Simulation summary

## hexagonal ordered MgTe0.5Se0.5 (space group P-6m2)
PET-OMat-S (machine-learned potential) results
heat of formation: -0.99 eV/atom

## Ca2Br3Cl (space group Pm)
revTPSS results
remark: doubtful
direction-averaged hole mass m_h (harmonic mean): 1.521 m_0